First-principles data

Formula  Space group  System  Method  V_cryst (AIMD, 1200 K) [Å^3/atom]
Ti2Os3Si  Immm, no. 71  temperature: 1200, phases: crystal  r²SCAN  14.27
TaNbC2  I41/amd, no. 141  temperature: 1200, phases: crystal  r²SCAN  11.52